First-principles data

- Ca4CuAuN2 (space group Amm2): r2SCAN elastic stiffness C11 135 GPa, elastic stiffness C12 30.5 GPa, elastic stiffness C13 40.4 GPa, elastic stiffness C22 114 GPa, elastic stiffness C23 31.5 GPa, elastic stiffness C33 92.5 GPa
- BaAgTaS4 (space group P21/m): r2SCAN+rVV10 elastic stiffness C11 72.6 GPa, elastic stiffness C12 18.1 GPa, elastic stiffness C13 33.5 GPa, elastic stiffness C22 33.0 GPa, elastic stiffness C23 14.0 GPa, elastic stiffness C33 75.9 GPa
- CrTaTe4 (space group C2/m): r2SCAN+rVV10 elastic stiffness C11 33.8 GPa, elastic stiffness C12 20.3 GPa, elastic stiffness C13 18.2 GPa, elastic stiffness C22 91.1 GPa, elastic stiffness C23 12.0 GPa, elastic stiffness C33 73.2 GPa
- CaF (space group P4/nmm): r2SCAN+rVV10 elastic stiffness C11 80.5 GPa, elastic stiffness C12 21.3 GPa, elastic stiffness C13 23.2 GPa, elastic stiffness C33 78.1 GPa, elastic stiffness C44 15.8 GPa, elastic stiffness C66 26.5 GPa
- CdGa4Bi4S (space group R3m): r2SCAN+rVV10 elastic stiffness C11 84.1 GPa, elastic stiffness C12 31.3 GPa, elastic stiffness C13 25.5 GPa, elastic stiffness C33 90.5 GPa, elastic stiffness C44 19.6 GPa, elastic stiffness C14 -7.2 GPa
- TaPtZn (space group P-62m): r2SCAN elastic stiffness C11 370 GPa, elastic stiffness C12 159 GPa, elastic stiffness C13 143 GPa, elastic stiffness C33 332 GPa, elastic stiffness C44 83.3 GPa
- CaGa2O4 (space group Pbcm): r2SCAN elastic stiffness C11 86.1 GPa, elastic stiffness C12 19.5 GPa, elastic stiffness C13 58.1 GPa, elastic stiffness C22 220 GPa, elastic stiffness C23 86.8 GPa, elastic stiffness C33 293 GPa
- Ag4SbSe4 (space group C2/m): r2SCAN+rVV10 elastic stiffness C46 -4.4 GPa